Calculated properties

MACE-MPA-0 (machine-learned potential) run on W2Pd2AgAu [Imma] (remark: without LO-TO splitting) finished: ω_max(Γ) = 175 1/cm